Calculated properties

r2SCAN+rVV10 predicts that the band of the Mo-O stretch of O bonded to Al and Mo (one mode per cell) at the reacting site after the step O-H* + MoF6 → O-MoF5* + HF on hydroxylated α-Al2O3(0001) (15.3 bridging OH/nm²) (cell area 1.4 nm²) (remark: not checked against measurements; the product may have lower forms) has an absolute IR intensity A per cell (E-field perpendicular to the surface) of 180 km/mol.

DFT-PBEsol gives the band of the Ge-H stretch of GeH2 bonded to two Si (the higher in wavenumber of 2 such; one mode per cell) at the reacting site before the step Cl* + H* → HCl(g) (with both atoms from the first of two neighbouring top atoms that aren't dimerised (SiH-Cl and GeH-H); each site atom also has an outer H) on otherwise H-covered Si(001)-2×1 (2.4 nm² cell) (remark: not checked against measurements; rough, from few k-points) a per-cell infrared absorption intensity summed over x and y in the surface plane of 22 km/mol.

DFT-PBEsol gives the band of the bend of SiH bonded to two C and Si (the higher in wavenumber of 2 such; one mode per cell) at the reacting site after the step C2H2(g) → C2H2* (at the two atoms of one dimer (bare Si and bare Si)) on otherwise H-covered 3C-SiC(001)-2×1 (cell area 1.5 nm²) (remark: not checked against measurements; the product may have lower forms; less sure, as it couples to atoms that were held) an absolute IR intensity A per cell (E-field perpendicular to the surface) of 0.0 km/mol.

DFT-PBEsol gives the band of the rock of SiH2 bonded to two Ge (2 modes per cell) at the reacting site before the step H* + H* → H2(g) (with both atoms from the first of two neighbouring top atoms that aren't dimerised (SiH-H and SiH-H); each site atom also has an outer H) on H-covered Ge(001)-2×1, with its top layer of Si (2.6 nm² cell) (remark: not checked against measurements) an absolute IR intensity A per cell (E-field perpendicular to the surface) of 0.1 km/mol.

DFT-PBEsol predicts that the band of the antisymmetric C-H stretch of CH3 bonded to Si (6 modes per cell) at the reacting site after the step N-H* + SiMe3(NMe2) → N-SiMe3* + HNMe2 on AlN(10-10), with one NH2 on each top Al and one H on each top N (0.9 nm² cell) (remark: not checked against measurements; the product may have lower forms) has an absolute IR intensity A per cell (E-field perpendicular to the surface) of 14 km/mol.

DFT-PBEsol predicts that the band of the O-H stretch of weakly hydrogen-bonded OH bonded to Hf (the lower in wavenumber of 2 such; one mode per cell) at the reacting site after the step O-H* + HfI4 → O-HfI3* + HI on hydroxylated (-111) surface of monoclinic HfO2 with 2.3 terminal OH/nm² and 2.3 bridging OH/nm² (cell area 1.3 nm²) (remark: not checked against measurements; the product may have lower forms; rough, from few k-points) has a per-cell infrared absorption intensity summed over x and y in the surface plane of 590 km/mol.

DFT-PBEsol gives the band of the antisymmetric Si-Cl stretch of Cl bonded to Si (3 modes per cell) at the reacting site after the step O-H* + Si2Cl6 → O-Si(SiCl3)Cl2* + HCl (SiCl3 = trichlorosilyl) on amorphous SiO2 surface with 4.1 OH groups per nm² (cell area 1.5 nm²) (remark: not checked against measurements; one small patch, and a learned potential made the glass; the product may have lower forms) an absolute IR intensity A per cell (E-field perpendicular to the surface) of 76 km/mol.

DFT-PBEsol predicts that the band of the in-plane vibration of H bonded to three Ru (the lower in wavenumber of 2 such; one mode per cell) at the reacting site before the step Me* + H* → CH4 (earlier: CH4 dissociates at a bond to H) on clean (0001) surface of ruthenium (cell area 1.0 nm²) (remark: not checked against measurements) has an absolute IR intensity A per cell (E-field perpendicular to the surface) of 0.2 km/mol.

r2SCAN+rVV10 gives the band of the bend of OH bonded to three La (the highest in wavenumber of 6 such; one mode per cell) on hydroxylated hexagonal La2O3(0001), with 10.0 OH per nm² (1.2 nm² cell) (remark: not checked against measurements; one of several forms of this termination) an absolute IR intensity A per cell (E-field perpendicular to the surface) of 0.1 km/mol.

r2SCAN+rVV10 gives the band of the bend of SiH bonded to two Cl and Si (the lower in wavenumber of 2 such; one mode per cell) at the reacting site after the step SiH2Cl2(g) → SiHCl2* + H* (at the two atoms of one dimer (bare Si and bare Si)) on clean Si0.5Ge0.5(001)-2×1 (2.5 nm² cell) (remark: not checked against measurements; this method's intensities are noisy on Si and Ge, and weak ones by twofold or more; the product may have lower forms) an absolute IR intensity A per cell (E-field perpendicular to the surface) of 77 km/mol.

HSE06-D3(BJ) predicts that the band of the rock of CH3 bonded to Si (the 3rd highest in wavenumber of 3 such; 2 modes per cell) at the reacting site after the step N-H* + SiMe3Cl → N-SiMe2Cl* + CH4 on β-Si3N4(0001) with surface densities of 6.0 nm⁻² for NH2 and 6.0 nm⁻² for NH (cell area 1.5 nm²) (remark: not checked against measurements; the product may have lower forms) has an absolute IR intensity A per cell (E-field perpendicular to the surface) of 9.6 km/mol.

r2SCAN+rVV10 predicts that the band of the O-H stretch of hydrogen-bonded OH2 bonded to Ga (the 4th highest in wavenumber of 5 such; 2 modes per cell) on GaN(0001), with OH on three in four of the top Ga atoms and H2O on the rest (1.0 nm² cell) (remark: not checked against measurements; the slab has an unscreened polarization field) has an absolute IR intensity A per cell (E-field perpendicular to the surface) of 2.9 km/mol.